PBEsol predicts that orthorhombic Ca2ZnNi2 (space group Immm) (lattice parameters set to Ca2MgNi2 values) has a lowest zone-center optical phonon frequency (negative if imaginary) of 67.23 cm-1.
PET-MAD-S 1.6+D3(BJ) (machine-learned potential) predicts that cubic TiS2 has a lowest zone-center optical phonon frequency (negative if imaginary) of 104.3 cm-1.
r2SCAN predicts that hexagonal LaAuO2 (space group P63/mmc) has a lowest zone-center optical phonon frequency (negative if imaginary) of 17.03 cm-1.
PET-OMAD-S (machine-learned potential) gives trigonal ordered Hg0.5Zn0.5Te (space group P3m1) a lowest zone-center optical phonon frequency (negative if imaginary) of 15.89 cm-1.
PBEsol gives o-HfO2 (space group Pca21) a lowest zone-center optical phonon frequency (negative if imaginary) of 123.2 cm-1, an average κL at 300 K of 12.05 W m⁻¹ K⁻¹ and a mean κ_lat of the monoisotopic crystal at T = 300 K of 12.09 W m⁻¹ K⁻¹. As measured, HfO2 (phase not stated) has a thermal conductivity of 1.67 W/(m K) (311 K).
PET-OMAD-S+D3(BJ) (machine-learned potential) predicts that half-Heusler TiIrAs has a lowest zone-center optical phonon frequency (negative if imaginary) of 201.3 cm-1.
r2SCAN gives orthorhombic ordered NbAs0.125P0.875 (space group Cmm2) (+1.6% equibiaxial strain in (010)) a lowest zone-center optical phonon frequency (negative if imaginary) of 88.13 cm-1.
MACE-MPA-0 (machine-learned potential) predicts that In2S3 (space group R-3c) (-1% biaxial strain in the (11-20) plane) has a lowest zone-center optical phonon frequency (negative if imaginary) of 59.15 cm-1.
PBEsol predicts that trigonal AlGa3N2Sb2 (space group P3m1) has a lowest zone-center optical phonon frequency (negative if imaginary) of -39.34 cm-1.
PET-OMAD-S (machine-learned potential) predicts that tetragonal NaGaSnO4 (space group I-4) has a lowest zone-center optical phonon frequency (negative if imaginary) of 132.9 cm-1, an average κL at 300 K of 2.818 W m⁻¹ K⁻¹, a κ_lat ⊥ c at 300 K of 3.095 W m⁻¹ K⁻¹, a c-axis κ_lat at 300 K of 2.264 W m⁻¹ K⁻¹ and a mean κ_lat of the monoisotopic crystal at T = 300 K of 2.828 W m⁻¹ K⁻¹.
HSE06 predicts that tetragonal Ru2Ga3 (space group I4/mmm) (uniaxial [100] strain of +1.5%) has a lowest zone-center optical phonon frequency (negative if imaginary) of 110.7 cm-1.
r2SCAN predicts that orthorhombic Sc3GeSe2 (space group Immm) (uniaxial [100] strain of +3%) has a lowest zone-center optical phonon frequency (negative if imaginary) of 112.7 cm-1.
MACE-MPA-0 (machine-learned potential) predicts that La3CuGe3 (space group Imm2) (-3% biaxial strain in the (001) plane, other dimensions held) has a lowest zone-center optical phonon frequency (negative if imaginary) of 46.39 cm-1.
r2SCAN gives AgInTe2 (space group I-42d) (-2.4% biaxial strain in the (100) plane, other dimensions held) a lowest zone-center optical phonon frequency (negative if imaginary) of 20.62 cm-1.
PET-MAD-S 1.6 (machine-learned potential) predicts that Mg4ZnO5 (space group R-3m) has a lowest zone-center optical phonon frequency (negative if imaginary) of 117.0 cm-1, an average κL at 300 K of 13.41 W m⁻¹ K⁻¹, a κ_lat ⊥ c at 300 K of 16.08 W m⁻¹ K⁻¹, a c-axis κ_lat at 300 K of 8.060 W m⁻¹ K⁻¹ and a mean κ_lat of the monoisotopic crystal at T = 300 K of 14.12 W m⁻¹ K⁻¹.
PBEsol predicts that trigonal Be2PbS3 (space group P-3m1) has a lowest zone-center optical phonon frequency (negative if imaginary) of -202.3 cm-1.
r2SCAN predicts that tetragonal InGa2Bi3 (space group I-4m2) (remark: metallic, and in good metals electrons carry most of the heat; the lattice part leaves out scattering by electrons, so may be too high) has a lowest zone-center optical phonon frequency (negative if imaginary) of 29.28 cm-1, an average κL at 300 K of 6.823 W m⁻¹ K⁻¹, a c-axis κ_lat at 300 K of 5.903 W m⁻¹ K⁻¹ and a mean κ_lat of the monoisotopic crystal at T = 300 K of 6.848 W m⁻¹ K⁻¹.
r2SCAN+rVV10 predicts that BaO (space group P63mc) has a lowest zone-center optical phonon frequency (negative if imaginary) of 42.51 cm-1.
PBEsol gives B8 AlAs a lowest zone-center optical phonon frequency (negative if imaginary) of 156.5 cm-1.
HSE03 gives L12 Fe3Ga (space group Pm-3m) (-1% biaxial strain in the (001) plane) a lowest zone-center optical phonon frequency (negative if imaginary) of 179.2 cm-1.
MACE-MPA-0 (machine-learned potential) gives rhombohedral Sc4Au3Al (space group R-3m) (pressure: 3 GPa) a lowest zone-center optical phonon frequency (negative if imaginary) of 38.53 cm-1.
PBEsol predicts that RbKZnSn (space group P21/m) (+3.6% biaxial strain in the (001) plane) has a lowest zone-center optical phonon frequency (negative if imaginary) of 40.65 cm-1.
r2SCAN gives orthorhombic Li2Ga (space group Cmcm) (uniaxial [010] strain of -2%) a lowest zone-center optical phonon frequency (negative if imaginary) of 62.54 cm-1.
PET-OMAD-S (machine-learned potential) gives In2Ga2AlAs5 (space group Imm2) (on the lattice of In2Ga2AlSb5) a lowest zone-center optical phonon frequency (negative if imaginary) of 50.83 cm-1.
MACE-MPA-0 (machine-learned potential) predicts that orthorhombic Cr2Fe (space group Cmcm) has a lowest zone-center optical phonon frequency (negative if imaginary) of 112.1 cm-1.
r2SCAN predicts that rhombohedral BiGaF6 (space group R-3) (+0.5% equibiaxial strain in (11-20)) has a lowest zone-center optical phonon frequency (negative if imaginary) of 109.2 cm-1.
PET-MAD-S 1.6 (machine-learned potential) gives hexagonal Co3Si (space group P63/mmc) (uniaxial [0001] strain of -2.4%) a lowest zone-center optical phonon frequency (negative if imaginary) of 65.17 cm-1.
MACE-MPA-0 (machine-learned potential) predicts that Mo2GaC MAX phase (+2% equibiaxial strain in (0001)) has a lowest zone-center optical phonon frequency (negative if imaginary) of 54.70 cm-1.
HSE06 predicts that MoSi2-type Au2Al (-0.5% equibiaxial strain in (001)) has a lowest zone-center optical phonon frequency (negative if imaginary) of 86.81 cm-1.
r2SCAN predicts that epsilon-Au3In has a lowest zone-center optical phonon frequency (negative if imaginary) of 40.45 cm-1.
PET-MAD-S 1.6 (machine-learned potential) predicts that trigonal FrAg3S2 (space group P-3m1) (remark: doubtful: it relaxed to a cell whose proportions differ from the given one's by over 8%) has a lowest zone-center optical phonon frequency (negative if imaginary) of 42.95 cm-1.
PBEsol gives orthorhombic Ti3S (space group Cmcm) a lowest zone-center optical phonon frequency (negative if imaginary) of 140.2 cm-1.